compound & space group & method & remark & magnetic moment [μB/atom] \\
\hline
Th2SnN2 & I4/mmm & r²SCAN & - & 0.0 \\
BeSnP$_{2}$ & I-42d, No. 122 & r²SCAN+rVV10 & - & 0.0 \\
Co$_{2}$(TeO$_{3}$)F$_{2}$ & Pnma, No. 62 & r²SCAN+U & - & 0.0 \\
Ge$_{2}$TeSe & Pm, No. 6 & r²SCAN+rVV10 & - & 0.0 \\
HfTe3 & P21/m & rev-vdW-DF2 & - & 0.0 \\
pyrochlore bismuth platinate & - & r²SCAN & - & 0.0 \\
MnRu$_{3}$ & P6$_{3}$/mmc, No. 194 & r²SCAN & - & 0.3 \\
HgCr$_{2}$Se$_{3}$S & Imm2, No. 44 & r²SCAN & - & 0.9 \\
Ba$_{2}$SrWO$_{6}$ & C2/m, No. 12 & r²SCAN & - & 0.0 \\
fluorite calcium fluoride & - & r²SCAN & - & 0.0 \\
double perovskite Sr$_{2}$EuSbO$_{6}$ & - & r²SCAN & - & 0.6 \\
Ba$_{2}$Sc$_{2}$O$_{5}$ & Ima2, No. 46 & r²SCANh & - & 0.0 \\
LiMo$_{2}$O$_{4}$ & Imma, No. 74 & r²SCAN+U & - & 0.0 \\
ScHf$_{4}$NbSi$_{4}$ & P4/m, No. 83 & r²SCAN & - & 0.1 \\
Sr3Ni2Cu4P6 & Immm & r²SCAN & - & 0.0 \\
Sc3SiTe2 & C2/m & r²SCAN & - & 0.0 \\
C$_{4}$HN$_{5}$ & P2$_{1}$/c, No. 14 & r²SCAN+D4 & - & 0.0 \\
CdZnSi$_{2}$P$_{4}$ & I-4, No. 82 & HSE06 & - & 0.0 \\
RhBO$_{3}$ & R-3c, No. 167 & r²SCAN & - & 0.0 \\
monoclinic sodium hexafluoroaluminate & - & r²SCAN+rVV10 & - & 0.0 \\
Ba$_{2}$VO$_{4}$ & P2$_{1}$/c, No. 14 & r²SCAN & the magnetic order is undecided & 0.1 \\
Li2BaSiTe4 & I-42m & r²SCAN & - & 0.0 \\
wurtzite-derived Mg2SbN3 & Cmc21 & r²SCANh & - & 0.0 \\
Rb$_{3}$AuGe$_{4}$ & Pmmn, No. 59 & r²SCAN & - & 0.0 \\
Sc$_{2}$ZrCo & Pnma, No. 62 & r²SCAN & - & 0.0 \\
CaCuP & P6$_{3}$/mmc, No. 194 & r²SCAN & - & 0.0 \\
NaGeN & P6$_{3}$mc, No. 186 & r²SCAN & - & 0.0 \\
MgIn$_{2}$C$_{2}$ & P-3m1, No. 164 & r²SCAN & - & 0.0 \\
SrMnSeO6 & P312 & r²SCAN+U & - & 0.0 \\
K$_{3}$FeAs$_{2}$O$_{6}$ & P-3m1, No. 164 & HSE06 & the magnetic order is undecided & 0.0 \\
gamma-indium(III) selenide & P6$_{1}$, No. 169 & r²SCAN+rVV10 & - & 0.0 \\
Fe$_{3}$Ir$_{5}$ & Cmmm, No. 65 & r²SCAN & - & 0.0 \\